Calculated properties

AgPdTiSi (space group F-43m)
functional: DFT (PBE)
DOS within ~0.2 eV of EF: 0.640 states/eV per atom
mean magnitude of the group velocity on the Fermi surface: 2.585 10⁵ m/s

Ir4Ta2TiZrSi4 (space group Pm), (001) biaxial strain, ε = -2%
functional: PET-OMAD-S (machine-learned potential)
ΔE vs. the undeformed cell: 14.19 meV/atom
mean biaxial stress (tension positive): -7.816 GPa

TiZr2Pb3O9 (space group Amm2), under biaxial strain of -1.5% in the (001) plane, other dimensions fixed
functional: DFT (PBE)
ΔE vs. the undeformed cell: 7.001 meV/atom
mean biaxial stress (tension positive): -5.136 GPa

TaGe2Sb (space group R3m), +2% biaxial strain in the (0001) plane
functional: DFT (PBE)
DOS within ~0.2 eV of EF: 0.563 states/eV per atom
mean magnitude of the group velocity on the Fermi surface: 3.412 10⁵ m/s
ΔE vs. the undeformed cell: 5.287 meV/atom
mean biaxial stress (tension positive): 2.003 GPa